| Crystal | Space group | System | Method | Remark | Energy per atom referenced to the R-3-ordered phase with 67% unlike pairs [meV/atom] |
|---|---|---|---|---|---|
| rhombohedral Sc2InGaO6 | R-3 | R-3 order with 33% unlike pairs | LDA | doubtful: it includes the strain energy of another functional's geometry | -11.15 |